DFT results

* PSc3 [Pnma, no. 62]: rev-vdW-DF2 (remark: not checked against measurements) formation energy (from solid Sc and black phosphorus) -0.8 eV atom⁻¹
* δ-Al3Ni2: rev-vdW-DF2 formation energy -0.6 eV atom⁻¹; vs experiment: formation enthalpy = -67.5 kcal/mol (298 K)
* NW [Pm-3m, no. 221]: RPBE on r2SCAN geometries formation energy -0.2 eV atom⁻¹; vs experiment: NW (δ, WC-type, P-6m2): formation enthalpy = -24.5 kJ/mol, or -0.127 eV/atom (298 K)
* Si2W [I4/mmm, no. 139]: r2SCAN meta-GGA formation energy -0.3 eV atom⁻¹; vs experiment: formation enthalpy = -91.8 kJ/mol, or -0.317 eV/atom